According to ωB97X-D3(BJ), gaseous AlMe2Br⁻ (doublet, anion of: bromodimethylaluminium) has a distance from central Al to ligand C of 2.002 Å, a r(Al-Br) of 2.424 Å, a Br-Al-C bond angle of 106 deg and a θ(C–Al–C) of 112 deg. At the ωB97M-V//ωB97X-D3(BJ) level, the gas-phase dissociative ionization e⁻ + Mo(NtBu)Br2 → Mo(NtBu)Br + Br⁺ + 2 e⁻ (remark: not checked against measurements) shows a thermodynamic threshold energy at 0 K of 15.28 eV. At the LC-ωPBE-D3(BJ)/SMD//B3LYP-D4 level, HCl-mediated Si–O bond scission in the SiO2 model cluster Si(OSiH3)(OH)2-OSiH3 in water (1 M pre-complexed etchant, +3 explicit H2O, associative route) (remark: this method missed its lab check) shows a Gibbs free energy barrier at 25 °C (largest rise from the reactants or any preceding minimum) of 89.2 kJ/mol and a log10 of the Eyring rate constant per bond (s⁻¹) at 25 °C and 1 M preassociated etchant of -2.8. According to CCSD(T)//ωB97X-D3(BJ), gaseous BH(NH2)2 (name: diaminoborane) has an IP_vert of 9.48 eV. According to hybrid DFT (HSE06), tetragonal P42/nmc HfO2 with Co substituting 6.25% of the cation sites and charge-compensating vacancies on 3.12% of the O sites (zero pressure, one Hf30Co2O62 SQS) (remark: the same calculation in r2SCAN+rVV10 missed its lab check; the tetragonal cell is distorted, and is tetragonal only on average) has a mean strain-clamped static permittivity, electronic plus ionic of 32.2, a smallest principal component of the clamped static dielectric tensor of 18.9, an intermediate principal component of the static permittivity tensor (clamped) of 29.9 and a largest principal low-frequency dielectric constant, clamped (fixed strain) of 47.7. At the DFT (r2SCAN) level, an In atom (bonded to 6 O; to 5 O without the defect; 3.31 Å from the defect) at interstitial H (charge -1; as H on metal; nearest metals In at 1.8 Å, In at 2.0 Å, Ga at 2.8 Å, In at 3.1 Å and Zn at 3.2 Å) in non-crystalline In–Ga–Zn oxide with [In]:[Ga]:[Zn] = 2:2:1 (remark: not checked against measurements; a learned potential made the glass; usually not the lowest form at this charge; without the cell's charged background, about 0.2 eV higher per unit of positive charge; with the core hole its sign may differ) shows an In 1s BE shift (initial state only) vs. mean In BE of the defect-free film of -0.37 eV and an initial-state In 1s core-level binding energy shift relative to the same atom in the defect-free structure of 0.17 eV. According to r²SCAN ΔSCF on r²SCAN+rVV10 geometries, a C atom (bonded to 3 H and C) of intact adsorbed EtOH on clean NiAl(110) surface (adsorbed at an areal density of 1.08/nm²) (remark: its lab check passed, but had no case like this; the hole is probably overscreened in this small cell) has a C 1s core-level binding energy (CLBE, Fermi-level reference, aligned to one measured peak) of 285.61 eV. At the RPBE on r²SCAN+rVV10 geometries level, a lone tungsten (W) atom on free-standing monolayer hexagonal BN with a single B vacancy whose 3 surrounding atoms are O-substituted (remark: not checked against measurements; the top is a crossing of two electronic states; a trap on the path costs more to leave; assumes that the spin changes freely) shows an energy barrier for passing through the monolayer from the landing site of 2.17 eV. According to harmonic transition-state theory on RPBE//rev-vdW-DF2, the reaction Ta(NH)Cl2* → Ta(NH)Cl* + Cl* on N-terminated ε-TaN(10-11) (remark: the barrier may be far too high, as the path may not begin at the reactant's lowest pose) has a log10(k1/s⁻¹), forward step, T = 200 °C of 5.2, a log10(k1/s⁻¹), forward step, T = 300 °C of 6.5, a log10(k1/s⁻¹), forward step, T = 400 °C of 7.5 and a log10 of the reverse reaction rate per site in s⁻¹ at unit coverages and 300 °C of 4.1. At the rev-vdW-DF2 level, atomic F adsorbed on Si-terminated tetragonal MoSi2(112) precovered with 14.5 F per nm² (in-plane cell area 1.24 nm²) (remark: the surface itself rearranges; the layer has a lower arrangement that the search missed; may include a further rebuilding of the surface) shows a net adsorbate charge (Bader partitioning of the electron density) of -0.89 e, an adsorption-induced work function shift Δφ of -0.17 eV and a highest adsorbate normal-mode frequency (harmonic approximation) of 432 cm^-1. At the harmonic transition-state theory on rev-vdW-DF2 level, the reaction Ni(dmap)* → Ni* + dmap* on Ni/Si-terminated NiSi(111) (dmap: 1-dimethylamino-2-propoxide) (remark: this method missed its lab check on barriers) shows a log10(k1/s⁻¹), forward step, T = 200 °C of 1.7, a log10(k1/s⁻¹), forward step, T = 300 °C of 3.7, a log10(k1/s⁻¹), forward step, T = 400 °C of 5.1 and a log10 of the reverse reaction rate per site in s⁻¹ at unit coverages and 300 °C of 6.7. According to PBE0-D3(BJ), the gas-phase reaction Pt(CO)4 → Pt(CO)3 + CO (remark: not checked against measurements) has a bond dissociation enthalpy at 298 K of 63.1 kJ/mol and an entropy of reaction, ΔS_rxn (T = 298 K, P = 1 bar) of 155 J/(mol K).